r2SCAN+rVV10 predicts that the reaction Mo(cht)(CO)3 → Mo(cht)(CO)2* + CO* (Mo(cht)(CO)3 = tricarbonyl(cycloheptatriene)molybdenum) at a full inhibitor layer of acetic acid (bound by AcOH → C2H3O2* + ½ H2; 7.4 per nm²), less one molecule per cell, on pristine W(110) (1.48 nm² cell) (remark: an unconfirmed saddle) has a Bader charge of the reacting W atom at the transition state of 0.16 e, a Bader charge of the reacting Mo atom at the transition state of 1.28 e and a Bader charge of the reacting C atom at the transition state of 1.06 e.